- BaCF (C2/m), sheared by +3% between the [100] and [010] axes: DFT (PBEsol) CBM effective mass 0.90 m0
- SrPS4 (P-1): WC (remark: doubtful) CBM effective mass 1.89 m0
- BaAs2F8 (C2/m): r²SCAN+D3(BJ) CBM effective mass 1.59 m0
- Zn4MgSe2Te3 (R3m): DFT (PBEsol) CBM effective mass 0.10 m0
- AgLi2F3 (P-3m1), 1.5 GPa: DFT (PBEsol) CBM effective mass 1.06 m0
- HgSiCl6 (R-3): DFT (LDA) CBM effective mass 0.47 m0
- BaCa3O4 (Cmmm): mBEEF CBM effective mass 0.61 m0
- Zn4CdMg2O7 (R3m), uniaxial [0001] strain of -4.5%: DFT (r2SCAN) CBM effective mass 0.23 m0
- InAlAu2S4 (P222_1): MGGAC CBM effective mass 0.29 m0
- C6HF5O (Cc), -3% strain along [100], no Poisson relaxation: r²SCAN+D3(BJ)-ATM CBM effective mass 0.64 m0
- 51R-SiC, uniaxial [0001] strain of +2.4%: DFT (r2SCAN) (remark: doubtful: the result may have an error that comes from the set-up or the analysis) CBM effective mass 0.58 m0 [observed: unstrained SiC (alpha, wurtzite, P63mc): electron mass 0.6 m_e (300 K)]
- WMoN4 (P-6m2), +2% (11-20) biaxial strain: DFT (r2SCAN) CBM effective mass 0.50 m0
- Ta3NbO10 (Cm): DFT (PBEsol) (remark: doubtful) CBM effective mass 0.42 m0
- C6H4BrNO (P2_1): r²SCAN+D4 (remark: doubtful) CBM effective mass 3.84 m0
- X2-Y2SiO5 (C2/c), +2% biaxial strain in the (001) plane: DFT (PBEsol) CBM effective mass 0.52 m0
- Ga2CdO4 (P-42m): rSCAN CBM effective mass 0.27 m0